Simulation summary

According to DFT (r2SCAN), Co$_{2}$ZrSi$_{2}$ [I4/mmm, tetragonal] has a density of states within about 0.2 eV of the Fermi level of 0.419 states/eV per atom. At the DFT (PBEsol) level, Li$_{2}$FeCuO$_{4}$ [I$\bar{4}$m2, tetragonal] (under uniaxial strain of -1.5% in the [001] direction) shows a density of states within about 0.2 eV of the Fermi level of 0.548 states/eV per atom, a spin polarisation near the Fermi level of -21.96 %, a largest spin moment on one atom of 2.801 μB, an energy relative to the unstrained cell of 0.647 meV/atom and a uniaxial stress, positive in tension of -1.601 GPa. At the DFT (LDA) level, VN (vanadium nitride) [P6$_{3}$/mmc, hexagonal] (-3% biaxial strain parallel to (0001), zero out-of-plane strain) shows a density of states within about 0.2 eV of the Fermi level of 0.342 states/eV per atom, a mean Fermi velocity of 3.210 10⁵ m/s, an energy relative to the unstrained cell of 40.30 meV/atom and a mean in-plane stress, positive in tension of -28.31 GPa. According to DFT (r2SCAN), BaCuO$_{2}$ (barium cuprate) [Pmma, orthorhombic] has a density of states within about 0.2 eV of the Fermi level of 0.296 states/eV per atom, a spin polarisation near the Fermi level of 24.31 %, a largest spin moment on one atom of 0.524 μB and an energy relative to the Cmcm structure of 80.83 meV/atom. At the revPBE level, Ba$_{2}$Mn$_{3}$As$_{2}$O$_{2}$ [I$\bar{4}$m2, tetragonal] (under uniaxial strain of -3% in the [110] direction) shows a density of states within about 0.2 eV of the Fermi level of 0.360 states/eV per atom and a largest spin moment on one atom of 3.764 μB. At the revPBE level, TaWCN [Pmn2$_{1}$, orthorhombic] shows a density of states within about 0.2 eV of the Fermi level of 0.088 states/eV per atom. According to TPSS, La$_{2}$CoNi [R3m, rhombohedral] (at 6 GPa) has a density of states within about 0.2 eV of the Fermi level of 1.187 states/eV per atom. At the revPBE level, WTiO$_{4}$ [Cmmm, orthorhombic] (+1.5% (001) biaxial strain) shows a density of states within about 0.2 eV of the Fermi level of 0.642 states/eV per atom, an energy relative to the unstrained cell of 5.920 meV/atom and a mean in-plane stress, positive in tension of 5.586 GPa.